DFT results

At the r²SCAN level, P substituting for Si at the coincidence interface of Pnma NiSi(010) with Ta-terminated WC-type TaN(0001) (substituting for Si 2.8 Å from the interface plane, one solute atom per 1.42 nm², matched at 5:19 surface cells, rotated by 7.4°, TaN strained by 3.5% and -3%) (remark: not checked against measurements; an idealized interface, with no sites tried inside the TaN) shows an energy change on moving the solute from a substitutional site in bulk NiSi to the segregation site of -0.29 eV.

At the RPBE level, Ti substituting for Si at the (111) twin boundary in MnP-type NiSi (one solute atom per 1.14 nm²) (remark: not checked against measurements) shows an E_seg at the most stable segregation site, relative to a substitutional site in bulk NiSi (negative if bound) of -0.39 eV.

At the r2SCAN+rVV10 level, substitutional Al on an Si site at the coincidence interface between Pnma NiSi(010) and bilayer graphene (substituting for Si 1.6 Å from the interface plane, one solute atom per 1.13 nm², matched at 4:21 surface cells, rotated by 12.6°, graphene strained by 2.4% and 1%) (remark: not checked against measurements; an idealized interface, with no sites tried inside the graphene) shows an energy change on moving the solute from a substitutional site in bulk NiSi to the segregation site of -0.36 eV.